First-principles data

[PET-MAD-S 1.6 (machine-learned potential)] Zn2Sc3Y3N2 [R-3m, #166], SL with (m, n) = (2, 2): cell volume per atom = 19.0 A^3/atom
[r²SCAN+rVV10] ordered Ta0.5Nb1.5CoNi [I4mm, #107], SL with (m, n) = (1, 1): theoretical energy band gap = 0.00 eV
[r²SCAN] Zn2Cd2SeTe3 [R3m], 2 + 2 superlattice: me* = 0.11 m_0
[WC] Na2SrCaSb2 [P-4m2], 1 + 1 superlattice (remark: doubtful): me* = 0.62 m_0
[HSE] Pt4CoNi [P4/nmm] (remark: doubtful: it includes the strain energy of another functional's geometry): ΔEf = -0.33 eV per atom
[r²SCAN0] wolframite-type indium vanadate [P2/c, #13]: theoretical energy band gap = 4.03 eV
[r²SCAN] FePdNi2 [P4/mmm]: ΔEf = -0.10 eV per atom
[SevenNet-0 (machine-learned potential)] NiCo2 [Pnma, #62]: Debye temperature (elastic) = 404.1 K
[r²SCAN] Ag3Cu2Sc [Imm2, #44]: ΔEf = -0.09 eV per atom
[GGA-PBEsol] Hf2Ni8AgHg [Pmn21], 2 + 2 superlattice: DOS within ~0.4 eV of EF = 0.721 states/eV per atom
[optPBE-vdW] Ga2InAuLa [Imm2, #44]: DOS within ~0.4 eV of EF = 0.335 states/eV per atom
[BEEF-vdW] Ir7CoFe4 [Cmmm, #65] (remark: not the ground state): magnetization M = 0.76 μB per atom
[TM] CsRbH2Te2 [P21/m], 2 + 2 superlattice: me* = 0.67 m_0
[r²SCAN] monoclinic Cu2SiS3: hole effective mass mh* harmonically averaged over directions = 0.641 m_0
[rev-vdW-DF2] Hf2ZrSnS7Te [Pm], 2 + 2 superlattice: cell volume per atom = 23.7 A^3/atom
[GGA-PBEsol] wurtzite mercury telluride [P63mc, #186]: theoretical energy band gap = 0.00 eV [lab value: HgTe (phase not stated): band gap 0.0 eV (zero-gap material)]
[rev-vdW-DF2] tin selenide [P21/m, #11] (remark: doubtful: the gap is so narrow that the bands may be inverted): me* = 0.19 m_0
[HISS] PdIrHf2Si2 [Pmc21, #26], SL with (m, n) = (1, 1): cell volume per atom = 15.7 A^3/atom
[HSE] AlTiZrHfN [Pmma, #51], SL with (m, n) = (2, 2): cell volume per atom = 15.9 A^3/atom
[PET-OMat-S (machine-learned potential)] In2RhY [Cmcm, #63]: Debye temperature (elastic) = 225.8 K
[AM05] ruthenium monoboride [P-6m2, #187]: cell volume per atom = 9.8 A^3/atom
[r²SCAN] NdReGe [P4/nmm]: magnetization M = 1.10 μB per atom
[vdW-DF-cx] Sn2In4AgLiSr2 [Amm2, #38], SL with (m, n) = (1, 1) (remark: doubtful: it includes the strain energy of another functional's geometry): ΔEf = -0.41 eV per atom
[vdW-DF-cx] LaFI2, 2D sheet, bilayer, one layer rotated by 180°, I directly above F: E_vac − E_CBM = 3.88 eV